Calculated properties

Compound  Symmetry  Case  Functional  Theoretical energy gap [eV]
Ni₃PdSi₄  Pm  [001] axis strained uniaxially by -1.2%  PBE  0.00
MgPbSe₂  P3m1  cell parameters taken from PbCdSe₂  TASK  1.95